Crystal; Symmetry; Method; Result
Cu5GeO4; P21/c; the study of doping limits (r2SCAN, against HSE06's band edges); "n-type doping limit (E_CBM − E_F) -0.07 eV; VBM-referenced Fermi energy at the hole-doping limit 0.00 eV"
NaP (sodium phosphide); No. 19; the study of doping limits (r2SCAN+rVV10, against HSE06's band edges); "n-type doping limit (E_CBM − E_F) 0.169 eV; VBM-referenced Fermi energy at the hole-doping limit -0.49 eV"
Na2ZnO2; P21/c; the study of doping limits (r2SCAN, against HSE06's band edges); "n-type doping limit (E_CBM − E_F) -0.33 eV; VBM-referenced Fermi energy at the hole-doping limit 0.54 eV"
Be2Si2As3P; No. 5; the study of doping limits (r2SCAN, against HSE06's band edges); "n-type doping limit (E_CBM − E_F) 0.02 eV; VBM-referenced Fermi energy at the hole-doping limit -0.27 eV"
Cu2InBSe4; No. 82; the study of doping limits (r2SCAN, against HSE06's band edges); "n-type doping limit (E_CBM − E_F) 1.04 eV; VBM-referenced Fermi energy at the hole-doping limit -0.28 eV; max(n-type doping limit below CBM, p-type doping limit above VBM) 1.04 eV"
CsDyZnTe3; Cmcm; the study of doping limits (r2SCAN, against HSE06's band edges); "n-type doping limit (E_CBM − E_F) 0.37 eV; VBM-referenced Fermi energy at the hole-doping limit -0.54 eV"
BaCu2SnSe4 (barium copper tin selenide); No. 40; the study of doping limits (r2SCAN, against HSE06's band edges); "n-type doping limit (E_CBM − E_F) 0.448 eV; VBM-referenced Fermi energy at the hole-doping limit 0.19 eV"
corundum-type Mg4Ta2O9; -; the study of doping limits (r2SCAN, against HSE06's band edges); "n-type doping limit (E_CBM − E_F) 0.47 eV; VBM-referenced Fermi energy at the hole-doping limit 1.68 eV"